Computed values

[r²SCAN] Zn replacing Al near the interface of an amorphous Al₂O₃ layer on amorphous InGaZnO₄, 4.9 Å into the amorphous Al2O3 from interface 2, at a site bonded to 5 O (remark: one site in one model; shallow levels aren't counted): stable charge with the Fermi level at the VBM of amorphous InGaZnO4 = 0.00 e, stable charge with the Fermi level at the CBM of amorphous InGaZnO4 = -1 e
[r²SCAN] vacant Si site near the interface of an amorphous SiO₂ overlayer on amorphous InGaZnO₄, 1.8 Å into the amorphous SiO2 from interface 1 (remark: one site in one model; shallow levels aren't counted; includes a wider rearrangement of the stack): stable charge with the Fermi level at the VBM of amorphous InGaZnO4 = 2 e, stable charge with the Fermi level at the CBM of amorphous InGaZnO4 = -4 e
[r²SCAN] Al replacing Ga near the interface of an amorphous HfO₂ layer on amorphous InGaZnO₄, 2.9 Å into the amorphous InGaZnO4 from interface 1 (remark: one site in one model; shallow levels aren't counted): stable charge with the Fermi level at the VBM of amorphous InGaZnO4 = 1 e, stable charge with the Fermi level at the CBM of amorphous InGaZnO4 = 0.00 e